{"compound": "amorphous InGaZnO₄ (a-InGaZnO₄)", "system": "Ga atom (neighbours O at 1.84, 1.86, 1.88 and 1.88 Å; nearest metal In at 2.93 Å; 2.84 Å from the defect) at interstitial H (charge +1; as a hydroxyl; nearest metals Ga at 2.5 Å, Zn at 2.5 Å, Zn at 2.7 Å, Ga at 2.7 Å and Ga at 2.8 Å)", "method": "r2SCAN", "remark": "such values missed their lab check; a learned potential made the glass; includes a lasting rearrangement of the glass", "C_Q(⁷¹Ga) [MHz]": 18.7, "asymmetry parameter η of the electric field gradient tensor": 0.46}